## NbSi2 (P6422), (10-12) surface, outer planes as cut: Si/NbSi/Nb/NbSi at depths of 0.0/0.4/0.8/1.3 Å
r2SCAN+rVV10//rev-vdW-DF2 results
remark: not checked against measurements
surface energy (at mid-range chemical potentials): 2.9 J/m²

## gaseous CH2tBu, name: neopentyl radical
ωB97M-V//ωB97X-D3(BJ) results
adiabatic electron affinity: 0.12 eV

## reaction Co(iPr-amd)2* → Co(iPr-amd)* + iPr-amd* on Co/Si-terminated CoSi(100), iPr-amd: N,N'-diisopropylacetamidinate
optB88-vdW//rev-vdW-DF2 results
remark: the same calculation in rev-vdW-DF2 missed its lab check; close to its periodic image, so may depend on the cell's size; the barrier may be far too high, as the path may not begin at the reactant's lowest pose; only an estimate, as no saddle converged
activation barrier from the adsorbed reactant: 1.33 eV

## monoclinic gallium(III) oxide, H in an interstitial position adjacent to a C-for-O substitution (H_i–C_O), minimum-energy configuration at every charge state
r²SCAN results
remark: not checked against measurements
lowest principal value of the elastic dipole (positive if it expands the crystal) (charge +3, Fermi level at the valence band top): -0.7 eV
middle principal value of the elastic dipole (positive if it expands the crystal) (charge +3, Fermi level at the valence band top): 13.0 eV
highest principal value of the elastic dipole (positive if it expands the crystal) (charge +3, Fermi level at the valence band top): 20.5 eV

## an O vacancy near the interface of amorphous Al2O3 on β-Ga2O3(-201), 4.4 Å into the amorphous Al2O3 from interface 2, at a site bonded to 3 Al
HISS results
remark: one site in one model; one charge is only metastable; the same calculation in HSE06 missed its lab check
transition level above valence band of β-Ga2O3 (+1/0): 5.45 eV

## (111) surface of copper with one adatom, reaction Cu(HCOO)* + HCOOH(g) → Cu(HCOO)2* + 0.5 H2(g) at the added Cu atom (originally bonded to 3 Cu), 1.37 nm² slab cell
rev-vdW-DF2//r2SCAN+rVV10 results
remark: not checked against measurements; a state may be metastable
reaction energy of the ligand's uptake: -0.59 eV

## the gas-phase reaction TaCl4(NEtMe) → TaHCl4 + MeN=CHMe
ωB97M-V//PBE0-D3(BJ) results
remark: not checked against measurements
reaction enthalpy at 298 K: 189.3 kJ/mol
Gibbs energy of reaction at 298 K and 1 bar: 139 kJ/mol
Gibbs energy of reaction at 500 K and 1 bar: 102 kJ/mol
Gibbs energy of reaction at 700 K and 1 bar: 66 kJ/mol

## tetragonal (P42/nmc) Hf0.5Zr0.5O2 with uncompensated vacancies on 3.12% of the O sites, stress-free, one quasi-random Hf16Zr16O62 cell
r2SCAN+rVV10 results
mean Bader charge of Hf: 2.73 e
mean Bader charge of Zr: 2.56 e
mean Bader charge of O: -1.36 e

## gas-phase elimination of atomic fluorine from SiFBrI2⁺ yielding SiBrI2⁺
ωB97M-V//ωB97X-D3(BJ) results
remark: not checked against measurements
dissociation energy at 0 K: 4.02 eV

## a free-standing (100) film of 8 cation layers cut from tetragonal (P42/nmc) ZrO2, indexed on a 3.6 × 3.6 × 5.2 Å cell, with 1 H2O taken up on each face per 37 Å² cell
PBEsol on r2SCAN+rVV10 geometries results
remark: the same calculation in r2SCAN+rVV10 missed its lab check; it may have no barrier to the lower form; only metastable
surface energy (mean of both faces, relative to the crystal and free H2O at 0 K): 0.7 J/m²

## BC adsorbed at the Ru/Si-terminated (110) face of CsCl-type RuSi
rev-vdW-DF2 results
remark: the surface itself rearranges
shortest bond from adsorbate B to surface Si: 2.08 Å
shortest bond from adsorbate B to surface Ru: 2.13 Å
shortest bond from adsorbate C to surface Si: 1.90 Å
shortest bond from adsorbate C to surface Ru: 2.02 Å
B-C bond length within the adsorbate: 1.57 Å

## V_N defect in the interface region of Si2N2O on Si(001), 0.4 Å on the Si side of interface 2, site bonded to 3 Si atoms
HSE results
remark: one site in one model; one charge is only metastable; this method missed its lab check
transition level above valence band of amorphous Si2N2O (+1/-1): 3.02 eV
transition level below conduction band of amorphous Si2N2O (+1/-1): 1.99 eV

## one Pd atom on free-standing monolayer h-BN with a four-atom hole (one N and its three neighbours)
r2SCAN+rVV10 results
remark: not checked against measurements; the top is a crossing of two electronic states; assumes that the spin changes freely; leaving the opening costs more
barrier to pass through the sheet from where it lands: 0.01 eV

## self-trapped holes (a peroxide at charge +2) in amorphous In-Ga-Zn oxide (In:Ga:Zn = 10:1:1), on atoms within a few Å of an O site at the top of the valence band, originally bonded to Zn at 2.08 Å, In at 2.10 Å, In at 2.11 Å, In at 2.21 Å, Fermi level at the conduction band minimum, against the perfect film
DD-PBE0 results
remark: a learned potential made the glass; not checked against measurements, and a related check on crystals missed; one site in one model
formation energy (charge +2): 3.22 eV

## hydroxylated wurtzite ZnO(0001), with 5.6 bridging OH per nm², surface Zn atom (bonded to 3 O, and to N of the adsorbate; 1.6 Å below the adsorbate-free surface's top heavy atom) beside intact adsorbed aniline, coverage 0.92 per nm²
PBEsol ΔSCF on r2SCAN+rVV10 geometries results
remark: the slab has an unscreened polarization field; the slab's own field lowers the top's lines by roughly 0.2 eV against the substrate's; a bond of the surface opens
core-level Zn 2p3/2 binding-energy shift (relative to the substrate's own line): 0.16 eV

## gas-phase reaction Ta(iBu)F4 → TaF4 + iBu
r2SCAN-D4//PBE0-D3(BJ) results
bond dissociation enthalpy at 298 K: 265.6 kJ/mol

## a-SiOCN (11 at.% H, Si40O40N18C10H14 supercell), reaction Si-N + H2O → Si-OH + H-N of one molecule with one Si-N bond, cleavage of one typical 1.76 Å bond between the attacked Si (bonded to 2 O, 2 N) and N (bonded to 3 Si, at 119° and 124° to the cleaved bond)
PBE0-D3(BJ) on r2SCAN+rVV10 geometries results
remark: barely checked against measurements; the glass is a bond-switching model; probably about 0.2 eV too low, to judge by coupled cluster on molecules
activation barrier (from the molecule's lowest state beside the bond): 2.04 eV

## In-Ga-Zn oxide (amorphous, 4:1:1 metal atomic ratio), In atom (neighbours O at 2.17, 2.21, 2.24, 2.25 and 2.26 Å; H at 1.85 Å; nearest metal Ga at 3.20 Å; 1.85 Å from the defect) at an O vacancy holding one H (charge -1; as H on metal; the missing O was bonded to 4 In; nearest metals Ga at 1.7 Å, In at 1.7 Å, In at 1.8 Å, In at 3.2 Å and Zn at 3.6 Å)
HSE06 ΔSCF on r2SCAN geometries results
remark: not checked against measurements; a learned potential made the glass; it may ionize in a larger cell; metals trap two of the electrons, and in HSE06 such forms are almost never as stable as charge +1; without the cell's charged background, about 0.2 eV higher per unit of positive charge
core-level In 3d binding-energy shift (relative to its element's mean in the defect-free film): -0.09 eV

## glassy InGaZnO4, O atom (bonded to 1 Ga and 2 Zn; to 2 In and 1 Zn without the defect; 1.78 Å from the defect) at interstitial H (charge -1; as a hydroxyl; nearest metals Zn at 2.2 Å, Ga at 2.4 Å, Ga at 2.6 Å, In at 2.7 Å and Ga at 3.1 Å)
r²SCAN results
remark: not checked against measurements; a learned potential made the glass; the structure isn't a minimum in HSE06; metals trap two of the electrons, and in HSE06 such forms are almost never as stable as charge +1; includes a lasting rearrangement of the glass; without the cell's charged background, about 0.2 eV higher per unit of positive charge; with the core hole its sign may differ
initial-state O 1s binding-energy shift (relative to its element's mean in the defect-free film): -0.37 eV
initial-state O 1s binding-energy shift (relative to the same atom without the defect): -0.66 eV

## Si2ON2 (disilicon dinitride oxide) (Cmc21), Na-for-Si substitution (Na_Si), Δμ_i = 0 for all elements, relative to the elemental phases
r2SCAN with HSE06 band edges + a polaron self-interaction correction results
remark: not converged with the cell's size; not checked against measurements
formation energy with Fermi level in mid gap: 7.37 eV
most stable charge with Fermi level in mid gap: -2 e

## YTe2 (P4/nmm), r2SCAN-optimized geometry
PBEsol + Boltzmann transport with a constant relaxation time results
remark: the same calculation in r2SCAN missed its lab check on Hall coefficients for a constant mean free path; without dispersion, so weakly bound layers or chains may lie too far apart; may not be converged; so anisotropic that a polycrystal's value can lie far from the mean; numerically unsure, as it hardly conducts in one direction
ordinary weak-field Hall coefficient at 295 K (negative if electron-like) (field along a): -11.2 ×10⁻¹⁰ m³/C
ordinary weak-field Hall coefficient at 295 K (negative if electron-like) (field along c): 0.882 ×10⁻¹⁰ m³/C
ordinary weak-field Hall coefficient at 295 K (negative if electron-like) (averaged over directions): -7.18 ×10⁻¹⁰ m³/C

## phosphorus-doped SiGe (F-43m) with a dopant concentration of 2.2×10²⁰ atoms/cm³ (0.926% of the silicon replaced), ordered alloy, periodically repeated neutral dopants, lattice constants fixed at the undoped r2SCAN values, no SOC
r²SCAN results
remark: the same calculation in HSE06 missed its lab check
computed change in the band gap on doping (between the host-like band edges): -0.007 eV

## In-Ga-Zn oxide (amorphous, 3:1:2 metal atomic ratio), In atom (with a share of the trapped electrons; neighbours O at 2.11, 2.15, 2.16, 2.28 and 2.41 Å; nearest metal In at 2.98 Å; 2.26 Å from the defect) at an O vacancy holding one H (charge -1; as H on metal; the missing O was bonded to 4 In; nearest metals In at 1.9 Å, In at 2.0 Å, In at 2.3 Å, In at 2.3 Å and Ga at 3.5 Å)
HSE06 on r2SCAN geometries results
remark: such values missed their lab check, which had only other elements; a learned potential made the glass; metals trap two of the electrons, and in HSE06 such forms are almost never as stable as charge +1
quadrupole coupling C_Q of ¹¹⁵In: 275 MHz
field-gradient asymmetry η: 0.28

## 4H-silicon carbide (P63mc), C vacancy adjacent to a B-for-C substitution (V_C–B_C), 4H polytype, charge +1, on the C site with 4 Si at 1.89 Å, atom: B with 4 Si at 1.87 to 1.95 Å, part of the defect
r2SCAN ΔSCF results
remark: such values missed their lab check, which had only other elements
core-level B 1s binding-energy shift (relative to B on Si's site at charge -1): -2.83 eV
initial-state part of the B 1s shift (relative to B on Si's site at charge -1): -2.49 eV
final-state (screening) part of the B 1s shift (relative to B on Si's site at charge -1): -0.34 eV